DFT results

[r2SCAN molecular dynamics] Ge(110) with one chemisorbed hydrogen atom on every atop site, recoil ejection of GeH from the surface, 8.827 eV center-of-mass recoil of GeH along the outward normal, with its Ge atom 1.26 Å below the highest atom and 3 Ge-Ge bonds to the substrate, cell area 1.36 nm², T = 0 K, one trajectory: kinetic energy of the GeH along the normal (at 123.99 fs) = 0.75 eV, kinetic energy of the GeH along the normal (at 164.19 fs) = 0.45 eV
[r2SCAN molecular dynamics] slab of Si0.5Ge0.5(100)-(2×1) with one H at each end of every surface dimer, recoil ejection of GeH from the surface, kick along the outward normal to the group GeH as a whole, which has 2 Ge-Ge and 1 Ge-Si bonds to the surface and whose Ge lies 1.45 Å below the highest atom, 1.22 nm² cell at 0 K, one trajectory after a recoil of 8.735 eV: kinetic energy of the GeH along the normal (at 118.23 fs) = 1.23 eV, kinetic energy of the GeH along the normal (at 149.83 fs) = 0.72 eV, kinetic energy of the GeH along the normal (at 194.9 fs) = 0.35 eV